CdAl4P4S (Cm) by HSE06 => threshold energy for strong absorption (10 per micrometer) 4.021 eV, reflectivity R(λ = 589 nm) 22.10 %, refractive index n (λ = 589 nm) 2.774, absorption index k at 589 nm 0.000, refractive index n (λ = 193 nm) 2.178, absorption index k at 193 nm 2.765
V5Al3 (C2/m) by r²SCAN => unit-cell parameter a 5.200 Å, b lattice parameter 5.200 Å, lattice parameter c 8.629 Å
Cs2NpBr6(111) slab (Fm-3m), film 12.7 angstroms in thickness by HISS => electron affinity (EA) 3.57 eV
Pd2CuIn(100) slab (I4/mmm), film 4.1 angstroms in thickness by PBEsol => surface formation energy 1.55 J/m2